Simulation summary

crystal & space group & system & theory & result \\
\hline
rhombohedral In3 Li3 Pd1 Pt3 Sn1 Ti4 & #160 & - & HSE06, on the structure from r2SCAN+rVV10 & electronic permittivity in HSE06 19.43 \\
rhombohedral Ga2 La2 Te1 & #166 & spin-orbit: if heavy & Ziman's formula (on r2SCAN's electron-phonon coupling, with PBEsol's spin-orbit correction) & rise of the phonon-limited resistivity with temperature at 300 K in r2SCAN, with any correction for spin-orbit coupling 0.352 % per K \\